With scalar-relativistic CCSD(T), we obtain for a free pair of neutral manganese and antimony atoms (for the lowest-energy unrestricted determinant found) (remark: unlike r2SCAN's) a net unpaired electron count at an internuclear distance of 1.2 Å of 0.00 and a net unpaired electron count at an internuclear distance of 1.6 Å of 2.
With scalar-relativistic ωB97M-V, we obtain for a free pair of neutral helium and barium atoms (for the lowest-energy unrestricted determinant found) (remark: unlike r2SCAN's) a net unpaired electron count at an internuclear distance of 0.1 Å of 0.00, a net unpaired electron count at an internuclear distance of 0.2 Å of 0.00, a net unpaired electron count at an internuclear distance of 0.25 Å of 0.00, a net unpaired electron count at an internuclear distance of 0.3 Å of 0.00, a net unpaired electron count at an internuclear distance of 0.7 Å of 0.00 and a net unpaired electron count at an internuclear distance of 0.8 Å of 0.00.
With scalar-relativistic ωB97M-V, we obtain for an isolated pair of neutral Lu and Ir atoms (lowest electronic state found, spin-unrestricted) (remark: unlike r2SCAN's) a net unpaired electron count at an internuclear distance of 0.6 Å of 0.00 and a net unpaired electron count at an internuclear distance of 0.8 Å of 0.00.
With scalar-relativistic r2SCAN, we obtain for a free pair of neutral rubidium and niobium atoms (for the lowest-energy unrestricted determinant found) a net unpaired electron count at an internuclear distance of 0.3 Å of 2, a net unpaired electron count at an internuclear distance of 0.35 Å of 0.00, a net unpaired electron count at an internuclear distance of 0.4 Å of 0.00, a net unpaired electron count at an internuclear distance of 0.45 Å of 0.00, a net unpaired electron count at an internuclear distance of 0.5 Å of 2 and a net unpaired electron count at an internuclear distance of 0.6 Å of 2.
With scalar-relativistic CCSD(T), we obtain for a free pair of neutral nitrogen and lutetium atoms (for the lowest-energy unrestricted determinant found) (remark: unlike r2SCAN's) a net unpaired electron count at an internuclear distance of 1.6 Å of 2.
Calculations on a free pair of neutral calcium and molybdenum atoms (for the lowest-energy unrestricted determinant found) with scalar-relativistic CCSD(T) (remark: less sure, as one determinant describes the pair poorly; unlike r2SCAN's) yield a net unpaired electron count at an internuclear distance of 1.8 Å of 2.
Calculations on a free pair of neutral potassium and scandium atoms (for the lowest-energy unrestricted determinant found) with scalar-relativistic MP2 (remark: unlike r2SCAN's) yield a net unpaired electron count at an internuclear distance of 0.25 Å of 0.00.
With scalar-relativistic r2SCAN, we obtain for a free pair of neutral germanium and ruthenium atoms (for the lowest-energy unrestricted determinant found) a net unpaired electron count at an internuclear distance of 0.35 Å of 0.00, a net unpaired electron count at an internuclear distance of 0.4 Å of 0.00, a net unpaired electron count at an internuclear distance of 0.45 Å of 2, a net unpaired electron count at an internuclear distance of 0.5 Å of 2, a net unpaired electron count at an internuclear distance of 0.6 Å of 0.00 and a net unpaired electron count at an internuclear distance of 0.7 Å of 0.00.